DFT results

Q: What does HSE06 give for a (10-10) slab of cesium magnesium bromide (#194) (t$_{film}$ = 19.6 Å)?
A: The theoretical E$_g$ is 5.34 eV.